DFT results

R-3m RbLuO2(0001) on top of R-3m RbDyO2(0001), fit 2 by r2SCAN+rVV10 -> work per unit area to separate the interface into two free surfaces 1.59 J/m2, shortest interfacial contact distance 2.89 Å, interface dipole -0.0293 eV
Pn-3m SiC2N4(110) on top of F-43m ZnSe(110) by r2SCAN+rVV10 -> work per unit area to separate the interface into two free surfaces 0.787 J/m2, shortest interfacial contact distance 2.00 Å, interface dipole 0.280 eV